Calculated properties

## pyrite-type CdSe2 (Pa-3), temperature: 300
DFT-PBEsol results
lattice thermal conductivity along the most conductive direction at 300 K from the Boltzmann transport equation with PBEsol: 1.34 W/m-K
orientation-averaged κph at 300 K with all elements monoisotopic, from PBEsol Boltzmann transport: 1.34 W/m-K
4ph share of the total scattering rate of heat-carrying phonons in a PBEsol phonon BTE calculation at 300 K: 13.1 %
phonon mean free path at 50% cumulative lattice thermal conductivity at 300 K (BTE, PBEsol): 19.2 nm
lattice thermal conductivity along the a axis at 300 K from the Boltzmann transport equation with the PBEsol functional: 1.34 W/m-K
b-axis lattice thermal conductivity κ_lat at 300 K (PBEsol, phonon BTE): 1.34 W/m-K

## magnesium tetraboride (MgB4) (Pnma), temperature: 300
DFT-PBEsol results
lattice thermal conductivity along the most conductive direction at 300 K from the Boltzmann transport equation with PBEsol: 17.09 W/m-K
orientation-averaged κph at 300 K with all elements monoisotopic, from PBEsol Boltzmann transport: 15.36 W/m-K
4ph share of the total scattering rate of heat-carrying phonons in a PBEsol phonon BTE calculation at 300 K: 10.0 %
phonon mean free path at 50% cumulative lattice thermal conductivity at 300 K (BTE, PBEsol): 33.1 nm
lattice thermal conductivity along the a axis at 300 K from the Boltzmann transport equation with the PBEsol functional: 12.38 W/m-K
b-axis lattice thermal conductivity κ_lat at 300 K (PBEsol, phonon BTE): 17.09 W/m-K

## ilmenite-type zinc tin trioxide, temperature: 300
DFT-PBEsol results
lattice thermal conductivity along the most conductive direction at 300 K from the Boltzmann transport equation with PBEsol: 6.62 W/m-K
orientation-averaged κph at 300 K with all elements monoisotopic, from PBEsol Boltzmann transport: 6.24 W/m-K
4ph share of the total scattering rate of heat-carrying phonons in a PBEsol phonon BTE calculation at 300 K: 14.0 %
phonon mean free path at 50% cumulative lattice thermal conductivity at 300 K (BTE, PBEsol): 43.0 nm
lattice thermal conductivity along the a axis at 300 K from the Boltzmann transport equation with the PBEsol functional: 6.62 W/m-K
b-axis lattice thermal conductivity κ_lat at 300 K (PBEsol, phonon BTE): 6.62 W/m-K

## ordered GaAs0.25P0.75 (P-43m), temperature: 300
DFT-PBEsol results
lattice thermal conductivity along the most conductive direction at 300 K from the Boltzmann transport equation with PBEsol: 43.75 W/m-K
orientation-averaged κph at 300 K with all elements monoisotopic, from PBEsol Boltzmann transport: 45.26 W/m-K
4ph share of the total scattering rate of heat-carrying phonons in a PBEsol phonon BTE calculation at 300 K: 11.6 %
phonon mean free path at 50% cumulative lattice thermal conductivity at 300 K (BTE, PBEsol): 443.1 nm
lattice thermal conductivity along the a axis at 300 K from the Boltzmann transport equation with the PBEsol functional: 43.75 W/m-K
b-axis lattice thermal conductivity κ_lat at 300 K (PBEsol, phonon BTE): 43.75 W/m-K

## SnHgAs2 (I-42d), temperature: 300, grain: 20
DFT-PBEsol results
remark: without scattering by electrons
lattice thermal conductivity along the most conductive direction at 300 K from the Boltzmann transport equation with PBEsol: 1.44 W/m-K
orientation-averaged κph at 300 K with all elements monoisotopic, from PBEsol Boltzmann transport: 1.43 W/m-K
lattice thermal conductivity along the a axis at 300 K from the Boltzmann transport equation with the PBEsol functional: 1.44 W/m-K
b-axis lattice thermal conductivity κ_lat at 300 K (PBEsol, phonon BTE): 1.44 W/m-K
c-axis lattice thermal conductivity at 300 K (BTE, PBEsol): 1.40 W/m-K

## NaAlPH (P63mc), temperature: 300
DFT-PBEsol results
lattice thermal conductivity along the most conductive direction at 300 K from the Boltzmann transport equation with PBEsol: 5.17 W/m-K
orientation-averaged κph at 300 K with all elements monoisotopic, from PBEsol Boltzmann transport: 4.25 W/m-K
4ph share of the total scattering rate of heat-carrying phonons in a PBEsol phonon BTE calculation at 300 K: 32.5 %
phonon mean free path at 50% cumulative lattice thermal conductivity at 300 K (BTE, PBEsol): 9.7 nm
lattice thermal conductivity along the a axis at 300 K from the Boltzmann transport equation with the PBEsol functional: 5.17 W/m-K
b-axis lattice thermal conductivity κ_lat at 300 K (PBEsol, phonon BTE): 5.17 W/m-K

## tetragonal ZrOS (P4/nmm), temperature: 300, grain: 20
DFT-PBEsol results
lattice thermal conductivity along the most conductive direction at 300 K from the Boltzmann transport equation with PBEsol: 21.45 W/m-K
orientation-averaged κph at 300 K with all elements monoisotopic, from PBEsol Boltzmann transport: 19.54 W/m-K
4ph share of the total scattering rate of heat-carrying phonons in a PBEsol phonon BTE calculation at 300 K: 3.7 %
phonon mean free path at 50% cumulative lattice thermal conductivity at 300 K (BTE, PBEsol): 22.8 nm
lattice thermal conductivity along the a axis at 300 K from the Boltzmann transport equation with the PBEsol functional: 21.45 W/m-K
b-axis lattice thermal conductivity κ_lat at 300 K (PBEsol, phonon BTE): 21.45 W/m-K

## Ag2HgSiTe4 (I-4), temperature: 300
DFT-PBEsol results
lattice thermal conductivity along the most conductive direction at 300 K from the Boltzmann transport equation with PBEsol: 0.76 W/m-K
orientation-averaged κph at 300 K with all elements monoisotopic, from PBEsol Boltzmann transport: 0.75 W/m-K
4ph share of the total scattering rate of heat-carrying phonons in a PBEsol phonon BTE calculation at 300 K: 29.6 %
phonon mean free path at 50% cumulative lattice thermal conductivity at 300 K (BTE, PBEsol): 44.5 nm
lattice thermal conductivity along the a axis at 300 K from the Boltzmann transport equation with the PBEsol functional: 0.76 W/m-K
b-axis lattice thermal conductivity κ_lat at 300 K (PBEsol, phonon BTE): 0.76 W/m-K

## trirutile WCr2O6, temperature: 300
DFT-PBEsol results
remark: without scattering by spins
lattice thermal conductivity along the most conductive direction at 300 K from the Boltzmann transport equation with PBEsol: 20.61 W/m-K
orientation-averaged κph at 300 K with all elements monoisotopic, from PBEsol Boltzmann transport: 20.33 W/m-K
lattice thermal conductivity along the a axis at 300 K from the Boltzmann transport equation with the PBEsol functional: 20.61 W/m-K
b-axis lattice thermal conductivity κ_lat at 300 K (PBEsol, phonon BTE): 20.61 W/m-K
c-axis lattice thermal conductivity at 300 K (BTE, PBEsol): 19.15 W/m-K

## AgGaTeS (Cc), temperature: 300
DFT-PBEsol results
lattice thermal conductivity along the most conductive direction at 300 K from the Boltzmann transport equation with PBEsol: 1.56 W/m-K
orientation-averaged κph at 300 K with all elements monoisotopic, from PBEsol Boltzmann transport: 1.35 W/m-K
4ph share of the total scattering rate of heat-carrying phonons in a PBEsol phonon BTE calculation at 300 K: 21.9 %
phonon mean free path at 50% cumulative lattice thermal conductivity at 300 K (BTE, PBEsol): 38.3 nm
lattice thermal conductivity along the a axis at 300 K from the Boltzmann transport equation with the PBEsol functional: 1.32 W/m-K
b-axis lattice thermal conductivity κ_lat at 300 K (PBEsol, phonon BTE): 1.26 W/m-K

## ordered Hg0.5Zn0.5Te (I-42d), temperature: 300
DFT-PBEsol results
lattice thermal conductivity along the most conductive direction at 300 K from the Boltzmann transport equation with PBEsol: 1.73 W/m-K
orientation-averaged κph at 300 K with all elements monoisotopic, from PBEsol Boltzmann transport: 1.63 W/m-K
4ph share of the total scattering rate of heat-carrying phonons in a PBEsol phonon BTE calculation at 300 K: 29.7 %
phonon mean free path at 50% cumulative lattice thermal conductivity at 300 K (BTE, PBEsol): 92.5 nm
lattice thermal conductivity along the a axis at 300 K from the Boltzmann transport equation with the PBEsol functional: 1.57 W/m-K
b-axis lattice thermal conductivity κ_lat at 300 K (PBEsol, phonon BTE): 1.57 W/m-K

## Ga2SiO5 (P-1), temperature: 300, grain: 20
DFT-PBEsol results
lattice thermal conductivity along the most conductive direction at 300 K from the Boltzmann transport equation with PBEsol: 8.65 W/m-K
orientation-averaged κph at 300 K with all elements monoisotopic, from PBEsol Boltzmann transport: 7.53 W/m-K
4ph share of the total scattering rate of heat-carrying phonons in a PBEsol phonon BTE calculation at 300 K: 5.2 %
phonon mean free path at 50% cumulative lattice thermal conductivity at 300 K (BTE, PBEsol): 83.1 nm
lattice thermal conductivity along the a axis at 300 K from the Boltzmann transport equation with the PBEsol functional: 7.99 W/m-K
b-axis lattice thermal conductivity κ_lat at 300 K (PBEsol, phonon BTE): 7.07 W/m-K

## Au2BaO4 (I41/a), temperature: 300
DFT-PBEsol results
lattice thermal conductivity along the most conductive direction at 300 K from the Boltzmann transport equation with PBEsol: 11.92 W/m-K
orientation-averaged κph at 300 K with all elements monoisotopic, from PBEsol Boltzmann transport: 10.38 W/m-K
4ph share of the total scattering rate of heat-carrying phonons in a PBEsol phonon BTE calculation at 300 K: 5.6 %
phonon mean free path at 50% cumulative lattice thermal conductivity at 300 K (BTE, PBEsol): 79.2 nm
lattice thermal conductivity along the a axis at 300 K from the Boltzmann transport equation with the PBEsol functional: 9.57 W/m-K
b-axis lattice thermal conductivity κ_lat at 300 K (PBEsol, phonon BTE): 9.57 W/m-K

## ferroelectric lithium metatantalate, temperature: 300
DFT-PBEsol results
lattice thermal conductivity along the most conductive direction at 300 K from the Boltzmann transport equation with PBEsol: 7.11 W/m-K
orientation-averaged κph at 300 K with all elements monoisotopic, from PBEsol Boltzmann transport: 5.86 W/m-K
4ph share of the total scattering rate of heat-carrying phonons in a PBEsol phonon BTE calculation at 300 K: 8.0 %
phonon mean free path at 50% cumulative lattice thermal conductivity at 300 K (BTE, PBEsol): 16.9 nm
lattice thermal conductivity along the a axis at 300 K from the Boltzmann transport equation with the PBEsol functional: 5.22 W/m-K
b-axis lattice thermal conductivity κ_lat at 300 K (PBEsol, phonon BTE): 5.22 W/m-K
expt.: thermal conductivity = 4.2 W/(m K) (single crystal)

## NdBiO3 (R3c), temperature: 300
DFT-PBEsol results
lattice thermal conductivity along the most conductive direction at 300 K from the Boltzmann transport equation with PBEsol: 2.94 W/m-K
orientation-averaged κph at 300 K with all elements monoisotopic, from PBEsol Boltzmann transport: 2.84 W/m-K
4ph share of the total scattering rate of heat-carrying phonons in a PBEsol phonon BTE calculation at 300 K: 12.0 %
phonon mean free path at 50% cumulative lattice thermal conductivity at 300 K (BTE, PBEsol): 18.1 nm
lattice thermal conductivity along the a axis at 300 K from the Boltzmann transport equation with the PBEsol functional: 2.94 W/m-K
b-axis lattice thermal conductivity κ_lat at 300 K (PBEsol, phonon BTE): 2.94 W/m-K

## GaSc3S6 (R3), temperature: 300
DFT-PBEsol results
lattice thermal conductivity along the most conductive direction at 300 K from the Boltzmann transport equation with PBEsol: 1.95 W/m-K
orientation-averaged κph at 300 K with all elements monoisotopic, from PBEsol Boltzmann transport: 1.73 W/m-K
4ph share of the total scattering rate of heat-carrying phonons in a PBEsol phonon BTE calculation at 300 K: 11.3 %
phonon mean free path at 50% cumulative lattice thermal conductivity at 300 K (BTE, PBEsol): 15.0 nm
lattice thermal conductivity along the a axis at 300 K from the Boltzmann transport equation with the PBEsol functional: 1.62 W/m-K
b-axis lattice thermal conductivity κ_lat at 300 K (PBEsol, phonon BTE): 1.62 W/m-K

## GaInCu2Te4 (I-4), temperature: 300
DFT-PBEsol results
lattice thermal conductivity along the most conductive direction at 300 K from the Boltzmann transport equation with PBEsol: 8.72 W/m-K
orientation-averaged κph at 300 K with all elements monoisotopic, from PBEsol Boltzmann transport: 8.66 W/m-K
4ph share of the total scattering rate of heat-carrying phonons in a PBEsol phonon BTE calculation at 300 K: 18.0 %
phonon mean free path at 50% cumulative lattice thermal conductivity at 300 K (BTE, PBEsol): 157.5 nm
lattice thermal conductivity along the a axis at 300 K from the Boltzmann transport equation with the PBEsol functional: 8.72 W/m-K
b-axis lattice thermal conductivity κ_lat at 300 K (PBEsol, phonon BTE): 8.72 W/m-K

## GeTe2O6 (P21/c), temperature: 300
DFT-PBEsol results
lattice thermal conductivity along the most conductive direction at 300 K from the Boltzmann transport equation with PBEsol: 8.40 W/m-K
orientation-averaged κph at 300 K with all elements monoisotopic, from PBEsol Boltzmann transport: 5.25 W/m-K
4ph share of the total scattering rate of heat-carrying phonons in a PBEsol phonon BTE calculation at 300 K: 8.0 %
phonon mean free path at 50% cumulative lattice thermal conductivity at 300 K (BTE, PBEsol): 40.8 nm
lattice thermal conductivity along the a axis at 300 K from the Boltzmann transport equation with the PBEsol functional: 8.28 W/m-K
b-axis lattice thermal conductivity κ_lat at 300 K (PBEsol, phonon BTE): 3.00 W/m-K

## half-Heusler SnPdTi, temperature: 300
DFT-PBEsol results
lattice thermal conductivity along the most conductive direction at 300 K from the Boltzmann transport equation with PBEsol: 15.87 W/m-K
orientation-averaged κph at 300 K with all elements monoisotopic, from PBEsol Boltzmann transport: 16.55 W/m-K
4ph share of the total scattering rate of heat-carrying phonons in a PBEsol phonon BTE calculation at 300 K: 5.1 %
phonon mean free path at 50% cumulative lattice thermal conductivity at 300 K (BTE, PBEsol): 98.4 nm
lattice thermal conductivity along the a axis at 300 K from the Boltzmann transport equation with the PBEsol functional: 15.87 W/m-K
b-axis lattice thermal conductivity κ_lat at 300 K (PBEsol, phonon BTE): 15.87 W/m-K

## HgTe (F-43m), temperature: 300
DFT-PBEsol results
remark: without scattering by electrons
lattice thermal conductivity along the most conductive direction at 300 K from the Boltzmann transport equation with PBEsol: 1.97 W/m-K
orientation-averaged κph at 300 K with all elements monoisotopic, from PBEsol Boltzmann transport: 1.98 W/m-K
lattice thermal conductivity along the a axis at 300 K from the Boltzmann transport equation with the PBEsol functional: 1.97 W/m-K
b-axis lattice thermal conductivity κ_lat at 300 K (PBEsol, phonon BTE): 1.97 W/m-K
c-axis lattice thermal conductivity at 300 K (BTE, PBEsol): 1.97 W/m-K
expt.: thermal conductivity = 2 W/(m K), thermal conductivity = 2 W/(m K) (298 K, undoped)

## In7Te10 (R32), temperature: 300, grain: 50
DFT-PBEsol results
lattice thermal conductivity along the most conductive direction at 300 K from the Boltzmann transport equation with PBEsol: 0.37 W/m-K
orientation-averaged κph at 300 K with all elements monoisotopic, from PBEsol Boltzmann transport: 0.29 W/m-K
4ph share of the total scattering rate of heat-carrying phonons in a PBEsol phonon BTE calculation at 300 K: 35.0 %
phonon mean free path at 50% cumulative lattice thermal conductivity at 300 K (BTE, PBEsol): 31.7 nm
lattice thermal conductivity along the a axis at 300 K from the Boltzmann transport equation with the PBEsol functional: 0.25 W/m-K
b-axis lattice thermal conductivity κ_lat at 300 K (PBEsol, phonon BTE): 0.25 W/m-K

## silver aluminium telluride (AgAlTe2) (I-42d), temperature: 300, grain: 20
DFT-PBEsol results
lattice thermal conductivity along the most conductive direction at 300 K from the Boltzmann transport equation with PBEsol: 2.17 W/m-K
orientation-averaged κph at 300 K with all elements monoisotopic, from PBEsol Boltzmann transport: 2.14 W/m-K
4ph share of the total scattering rate of heat-carrying phonons in a PBEsol phonon BTE calculation at 300 K: 26.2 %
phonon mean free path at 50% cumulative lattice thermal conductivity at 300 K (BTE, PBEsol): 85.4 nm
lattice thermal conductivity along the a axis at 300 K from the Boltzmann transport equation with the PBEsol functional: 2.17 W/m-K
b-axis lattice thermal conductivity κ_lat at 300 K (PBEsol, phonon BTE): 2.17 W/m-K

## half-Heusler titanium nickel stannide (F-43m), temperature: 300, grain: 20
DFT-PBEsol results
lattice thermal conductivity along the most conductive direction at 300 K from the Boltzmann transport equation with PBEsol: 17.34 W/m-K
orientation-averaged κph at 300 K with all elements monoisotopic, from PBEsol Boltzmann transport: 18.25 W/m-K
4ph share of the total scattering rate of heat-carrying phonons in a PBEsol phonon BTE calculation at 300 K: 4.0 %
phonon mean free path at 50% cumulative lattice thermal conductivity at 300 K (BTE, PBEsol): 96.7 nm
lattice thermal conductivity along the a axis at 300 K from the Boltzmann transport equation with the PBEsol functional: 17.34 W/m-K
b-axis lattice thermal conductivity κ_lat at 300 K (PBEsol, phonon BTE): 17.34 W/m-K
expt.: thermal conductivity = 7 W/(m K) (half-Heusler, 298 K, as cast, total)

## barium metasilicate (BaSiO3) (R-3m), temperature: 300
DFT-PBEsol results
lattice thermal conductivity along the most conductive direction at 300 K from the Boltzmann transport equation with PBEsol: 8.26 W/m-K
orientation-averaged κph at 300 K with all elements monoisotopic, from PBEsol Boltzmann transport: 6.52 W/m-K
4ph share of the total scattering rate of heat-carrying phonons in a PBEsol phonon BTE calculation at 300 K: 3.8 %
phonon mean free path at 50% cumulative lattice thermal conductivity at 300 K (BTE, PBEsol): 50.0 nm
lattice thermal conductivity along the a axis at 300 K from the Boltzmann transport equation with the PBEsol functional: 5.62 W/m-K
b-axis lattice thermal conductivity κ_lat at 300 K (PBEsol, phonon BTE): 5.62 W/m-K